Q: What does DFT-PBEsol give for the band of the antisymmetric deformation of CH3 bonded to Si (6 modes per cell) at the reacting site before the step O-SiMe3* + ZrCl4 → O-ZrCl3* + SiMe3Cl (earlier: SiMe3(NMe2) binds at O-H and loses NMe2 as HNMe2) on α-cristobalite SiO2(101) with 4.9 single silanols per nm² (1.6 nm² cell) (remark: not checked against measurements; rough, from few k-points)?
A: The IR intensity per cell summed over both in-plane directions is 6.3 km/mol.